Calculated properties

cubic O3Y2, (Ca_Y + N_O) complex, charge +2, spin 1, on the Y site with 6 O at a mean 2.28 Å, about C1 symmetry, nucleus: Y with 6 O at 2.13 to 2.62 Å, 3.37 Å from the atom with the most spin
functional: r2SCAN on HSE06 geometries
remark: the isotropic part lacks core polarization
isotropic ⁸⁹Y hyperfine coupling a: -3.10 MHz
axial ⁸⁹Y hyperfine coupling b (A∥ = a + 2b): -0.63 MHz